When Na₂SbAsSe₄ [P1] is calculated with r2SCAN+rVV10, the theoretical density is 4.37 g/cm3, the energy relative to competing phases is 9 meV per atom and the cohesive energy of the solid is 3.05 eV atom⁻¹.

We ran r2SCAN on Ni₂Ge [P6̄2m] and found that its theoretical density is 9.00 g/cm3, its energy relative to competing phases is 6 meV per atom, its cohesive energy of the solid is 4.65 eV atom⁻¹ and its DOS at the Fermi level is 0.32 per eV per atom.

When K₆MgBr₈ [Fm3̄m] is calculated with r2SCAN, the theoretical density is 2.70 g/cm3, the energy relative to competing phases is 11 meV per atom and the cohesive energy of the solid is 3.09 eV atom⁻¹.

We ran r2SCAN on FeIn [P4/mmm] and found that its theoretical density is 8.54 g/cm3, its energy relative to competing phases is 236 meV per atom, its cohesive energy of the solid is 3.30 eV atom⁻¹ and its DOS at the Fermi level is 0.11 per eV per atom.

When Mg₂HfN₂ [P3̄m1] is calculated with r2SCAN+rVV10, the theoretical density is 6.35 g/cm3, the energy relative to competing phases is 115 meV per atom, the cohesive energy of the solid is 5.26 eV atom⁻¹ and the DOS at the Fermi level is 0.18 per eV per atom.

We ran optB86b-vdW on Na₂Ba₆Pd [Fm3̄m] and found that its theoretical density is 3.47 g/cm3, its energy relative to competing phases is 36 meV per atom and its DOS at the Fermi level is 0.95 per eV per atom.

When FeCoP₂ [Pmn2₁] is calculated with r2SCAN, the theoretical density is 6.58 g/cm3, the energy relative to competing phases is 1 meV per atom, the cohesive energy of the solid is 4.52 eV atom⁻¹ and the DOS at the Fermi level is 0.24 per eV per atom.

When CuHg₃GaTe₅ [C222₁] is calculated with r2SCAN+rVV10, the theoretical density is 7.26 g/cm3, the energy relative to competing phases is 15 meV per atom and the cohesive energy of the solid is 2.40 eV atom⁻¹.

We ran r2SCAN on Ti₄SiN₃ [R3̄m] and found that its theoretical density is 5.00 g/cm3, its energy relative to competing phases is 33 meV per atom, its cohesive energy of the solid is 6.34 eV atom⁻¹ and its DOS at the Fermi level is 0.38 per eV per atom.

We ran r2SCAN on WNiB₂ [C2/m] and found that its theoretical density is 11.95 g/cm3, its energy relative to competing phases is 74 meV per atom, its cohesive energy of the solid is 6.55 eV atom⁻¹ and its DOS at the Fermi level is 0.41 per eV per atom.

We ran r2SCAN on ZnGa₂GeN₄ [Pmn2₁] and found that its theoretical density is 6.10 g/cm3, its energy relative to competing phases is -1 meV per atom and its cohesive energy of the solid is 4.27 eV atom⁻¹.

When Fe₂PtO₅ [C2/c] is calculated with r2SCAN+U, the theoretical density is 7.48 g/cm3 and the energy relative to competing phases is 8 meV per atom.

When K2PrSbS4 [C2] is calculated with r2SCAN+rVV10, the theoretical density is 3.58 g/cm3.

When Hf₂Fe₃Co [R3̄m] is calculated with r2SCAN, the theoretical density is 11.26 g/cm3, the energy relative to competing phases is 23 meV per atom, the cohesive energy of the solid is 5.50 eV atom⁻¹ and the DOS at the Fermi level is 0.53 per eV per atom.

When Sc₃Ru₄Sn [P4/mmm] is calculated with r2SCAN, the theoretical density is 8.39 g/cm3, the energy relative to competing phases is 48 meV per atom, the cohesive energy of the solid is 5.59 eV atom⁻¹ and the DOS at the Fermi level is 0.78 per eV per atom.

We ran r2SCAN+rVV10 on Li₃Ag₃PbBr₈ [R3m] and found that its theoretical density is 5.42 g/cm3, its energy relative to competing phases is 35 meV per atom and its cohesive energy of the solid is 3.00 eV atom⁻¹.

When PtSnS [R3] is calculated with r2SCAN, the theoretical density is 9.78 g/cm3 and the cohesive energy of the solid is 4.59 eV atom⁻¹. In the lab, PtSnS (orthorhombic) shows a density of 10.06 g/cm³ (X-ray density).

We ran r2SCAN on Li₃Rh₂Ge [P3̄m1] and found that its theoretical density is 6.26 g/cm3, its energy relative to competing phases is 77 meV per atom, its cohesive energy of the solid is 3.64 eV atom⁻¹ and its DOS at the Fermi level is 0.23 per eV per atom.

When Hg₂PoTe [I4̄2d] is calculated with r2SCAN+rVV10, the theoretical density is 8.43 g/cm3, the energy relative to competing phases is 15 meV per atom, the cohesive energy of the solid is 1.70 eV atom⁻¹ and the DOS at the Fermi level is 0.01 per eV per atom.

We ran r2SCAN+rVV10 on Na₂SnBrCl₃ [Imm2] and found that its theoretical density is 3.08 g/cm3, its energy relative to competing phases is 55 meV per atom and its cohesive energy of the solid is 3.21 eV atom⁻¹.

When (NH₄)₃Pb₃BiTe₄F₄ [R3m] is calculated with optB86b-vdW, the theoretical density is 5.25 g/cm3 and the energy relative to competing phases is 30 meV per atom.

We ran r2SCAN+rVV10 on LiMg₃Pd₃GeSb₂ [Imm2] and found that its theoretical density is 6.50 g/cm3, its energy relative to competing phases is 25 meV per atom, its cohesive energy of the solid is 3.62 eV atom⁻¹ and its DOS at the Fermi level is 0.36 per eV per atom.

We ran r2SCAN on YPt [Cmcm] and found that its theoretical density is 10.65 g/cm3, its energy relative to competing phases is 10 meV per atom, its cohesive energy of the solid is 6.24 eV atom⁻¹ and its DOS at the Fermi level is 0.68 per eV per atom.

We ran r2SCAN on ordered Mg₀.₇₅Cd₀.₂₅S [P4̄3m] and found that its theoretical density is 2.79 g/cm3, its energy relative to competing phases is 24 meV per atom and its cohesive energy of the solid is 3.69 eV atom⁻¹.

We ran r2SCAN on CdZn₂Sb₃ [Pnnm] and found that its theoretical density is 6.15 g/cm3, its energy relative to competing phases is 19 meV per atom and its cohesive energy of the solid is 2.01 eV atom⁻¹.

We ran r2SCAN on wurtzite InN [P6₃mc] and found that its theoretical density is 6.86 g/cm3 and its cohesive energy of the solid is 3.69 eV atom⁻¹. Measurements on it find a density of 6810 kg/m³ (wurtzite, 300 K) and a cohesive energy of 175 kcal/mol (wurtzite).

When ordered Ga₀.₇₅Al₀.₂₅As [P3m1] is calculated with r2SCAN+rVV10, the theoretical density is 4.93 g/cm3, the energy relative to competing phases is 12 meV per atom and the cohesive energy of the solid is 3.61 eV atom⁻¹.

We ran r2SCAN on AlHf₄N₃ [P6₃/mmc] and found that its theoretical density is 11.94 g/cm3, its energy relative to competing phases is 21 meV per atom, its cohesive energy of the solid is 6.97 eV atom⁻¹ and its DOS at the Fermi level is 0.23 per eV per atom.

When Ti2MnFe [Fm-3m] is calculated with r2SCAN, the theoretical density is 6.09 g/cm3, the cohesive energy of the solid is 4.47 eV atom⁻¹ and the DOS at the Fermi level is 1.009 per eV per atom.

We ran r2SCAN on LiTiO2 [Fd-3m] and found that its theoretical density is 3.97 g/cm3, its energy relative to competing phases is 37 meV per atom and its DOS at the Fermi level is 0.35 per eV per atom. When LiTiO2 (Fm-3m) is measured, the density is 3.8 g/cm³ (powder, cubic, disordered Li and Ti).

We ran r2SCAN+D4 on ZnS [Pnma] and found that its theoretical density is 3.94 g/cm3 and its energy relative to competing phases is 124 meV per atom. In experiments on ZnS (wurtzite, P63mc), the density is 4.0859 g/cm³ (298 K, X-ray diffraction).

We ran r2SCAN on CsHf3SnBi4 [P6/mmm] and found that its theoretical density is 8.81 g/cm3, its energy relative to competing phases is 37 meV per atom, its cohesive energy of the solid is 3.89 eV atom⁻¹ and its DOS at the Fermi level is 0.50 per eV per atom.